Simulation summary

r2SCAN with HSE06 band edges predicts that Mg on GaP(110) (remark: this method failed a lab check: a barrier's change between two contacts on one III–V crystal; this method failed a lab check: a barrier's change between two nitrides or other such compounds on Si or Ge) has an n-SBH of 1.23 eV and a p-SBH of 1.01 eV. Experimentally, Mg on GaP has a Schottky barrier for electrons of 1.04 eV (300 K).

r2SCAN predicts that Na/ZnTe(001) has an interfacial energy σ of -2.25 J m-2.

r2SCAN+rVV10 gives Fm-3m BaO(100) on Fm-3m TbN(100) a work of separation of 0.566 J m-2, a shortest distance across the interface of 2.29 angstrom and an interface dipole barrier of -1.21 eV.

r2SCAN predicts that CoSi2/GaP(110) has an interfacial energy σ of 1.42 J m-2.

r2SCAN gives CsRb2LuNb2O8 (P-3m1) a net magnetization of 0.0 μB/atom.

r2SCAN gives W9Re (P4/mmm) a ρ of 19.35 g/cc, a decomposition energy (negative if stable) of 20 meV/atom, a cohesive energy (E_coh) of 7.91 eV atom⁻¹ and a D(EF) of 0.50 per eV per atom.

r2SCAN+rVV10 predicts that cubic MgTe2(100) with a cubic LiCl(100) overlayer has a work of separation of 0.226 J m-2, a shortest distance across the interface of 3.10 angstrom and an interface dipole barrier of 0.186 eV.

r2SCAN+rVV10 with HSE06 band edges gives orthorhombic SrN6(001) on monoclinic Ga2O3(100) an Ev(SrN6) - Ev(Ga2O3) of 0.711 eV and an Ec(SrN6) - Ec(Ga2O3) of 1.46 eV.

r2SCAN+rVV10 gives a SnS2/WSSe heterobilayer a binding energy between the layers of 15.0 meV/Å², a d_int of 3.55 angstrom and an interfacial dipole step ΔV of 0.0505 eV.

r2SCAN gives TaRe2Si (Fm-3m) a net magnetization of 0.0 μB/atom.

r2SCAN+rVV10 with HSE06 band edges gives trigonal SnSe2(0001) on trigonal ZrSe2(0001) an Ev(SnSe2) - Ev(ZrSe2) of -0.511 eV and an Ec(SnSe2) - Ec(ZrSe2) of -0.0874 eV.

r2SCAN+rVV10 predicts that P63mc AlN(10-10) on I4/m CsAgO(110) has a work of separation of 1.42 J m-2, a shortest distance across the interface of 1.78 angstrom and an interface dipole barrier of 4.49 eV.